PBEsol predicts that monoclinic rubidium hydroxide (P2_1/m, #11) (ε_biax = +0.75% in the (010) plane) (remark: doubtful) has a shortest O–X distance (X in the first shell) of 0.976 Å and a longest O bond length in the first coordination shell of 0.976 Å.